{"compound": "Ti4InC2", "space_group": "R-3m, No. 166", "method": "r2SCAN meta-GGA", "N(EF) [per eV per atom]": 0.49}
{"compound": "La2Ir4GaSb3", "space_group": "P-4m2, No. 115", "method": "r2SCAN meta-GGA", "bare intraband plasma frequency ħω_p [eV]": 3.37, "lowest bare plasma energy over all polarisations [eV]": 2.25, "energy of the lowest-lying plasmon [eV]": 16.00, "total solar absorptance of an opaque surface [%]": 50, "T_vis of a 10 nm film [%]": 32, "width of the hyperbolic region [eV]": 0.00}
{"compound": "WMnNi2", "space_group": "I4/mmm, No. 139", "method": "r2SCAN meta-GGA", "magnetic moment per atom [μB per atom]": 0.57}
{"compound": "LiSrCuF6", "space_group": "P312", "method": "r2SCAN meta-GGA", "mean Li Bader volume [Å3]": 2.9, "mean Sr Bader volume [Å3]": 17.5, "mean Cu Bader volume [Å3]": 7.0, "mean F Bader volume [Å3]": 15.0}
{"compound": "Mg5In3", "space_group": "Fmmm, No. 69", "method": "r2SCAN meta-GGA", "average QTAIM charge of Mg [e]": 1.29, "average QTAIM charge of In [e]": -2.15}
{"compound": "CaLa4Y3S8", "space_group": "R-3m", "method": "r2SCAN meta-GGA", "lightness in the CIE L*a*b* color space": 67, "color coordinate a*": 12, "CIELAB b*": 25, "chroma in the CIE L*a*b* colour space": 28}
{"compound": "ZnAl2", "space_group": "I4/mmm, No. 139", "method": "r2SCAN meta-GGA", "free-carrier plasma frequency [eV]": 11.74, "square root of the mean-square Fermi velocity [×10⁵ m/s]": 15.3, "electrical resistivity times electron MFP [×10⁻¹⁶ Ω m²]": 5.70, "minimum plasma frequency [eV]": 11.39, "Drude plasma energy (maximum over directions) [eV]": 11.91, "figure of merit ρλ along the optimal transport axis [×10⁻¹⁶ Ω m²]": 5.60}
{"compound": "RaHCl", "space_group": "P4/nmm, No. 129", "method": "r²SCAN+rVV10", "minimum Ra–H interatomic distance [Å]": 2.73, "minimum Ra–Cl interatomic distance [Å]": 3.28}